Computed values

1. GaAl$_{2}$As$_{2}$Sb (P3m1): HSE06 hybrid DFT speed of sound (shear waves, polycrystal) 3.017 km s⁻¹, Debye temperature from elastic constants 341.0 K
2. ordered Sr$_{2}$Sb$_{0.75}$As$_{0.25}$ (Amm2): DFT (PBEsol) speed of sound (shear waves, polycrystal) 2.171 km s⁻¹, Debye temperature from elastic constants 218.5 K
3. ordered Na$_{0.5}$Li$_{0.5}$NiO$_{2}$ (P$\bar{1}$): PET-OMat-S (machine-learned potential) speed of sound (shear waves, polycrystal) 3.941 km s⁻¹, Debye temperature from elastic constants 613.5 K
4. ordered KCaI$_{2.5}$Br$_{0.5}$ (P1): DFT (PBEsol) speed of sound (shear waves, polycrystal) 1.121 km s⁻¹, Debye temperature from elastic constants 108.0 K
5. ordered Sr$_{2}$Zn$_{0.5}$Cd$_{0.5}$Bi$_{2}$ (Cm): DFT (PBEsol) speed of sound (shear waves, polycrystal) 1.549 km s⁻¹, Debye temperature from elastic constants 159.3 K
6. Nb$_{3}$VAu$_{4}$ (I4/mmm): PET-OMat-S (machine-learned potential) speed of sound (shear waves, polycrystal) 2.126 km s⁻¹, Debye temperature from elastic constants 274.5 K
7. BiInF4 (C2/c): DFT (PBEsol) speed of sound (shear waves, polycrystal) 1.395 km s⁻¹, Debye temperature from elastic constants 168.7 K
8. FeIr$_{2}$Rh$_{2}$ (Cm): PET-OMat-S (machine-learned potential) (remark: not the ground state) speed of sound (shear waves, polycrystal) 3.333 km s⁻¹, Debye temperature from elastic constants 458.9 K
9. MgZnCd$_{5}$O$_{7}$ (Cm): DFT (PBEsol) speed of sound (shear waves, polycrystal) 1.879 km s⁻¹, Debye temperature from elastic constants 258.7 K
10. MgPb$_{4}$S$_{5}$ (Immm): DFT (PBEsol) speed of sound (shear waves, polycrystal) 2.082 km s⁻¹, Debye temperature from elastic constants 239.1 K
11. In4BP3Sb2 (Cm): PET-MAD-S 1.6+D3(BJ) (machine-learned potential) speed of sound (shear waves, polycrystal) 2.482 km s⁻¹, Debye temperature from elastic constants 281.4 K
12. Li$_{3}$ClI$_{2}$ (Imm2): DFT (PBEsol) speed of sound (shear waves, polycrystal) 1.373 km s⁻¹, Debye temperature from elastic constants 152.5 K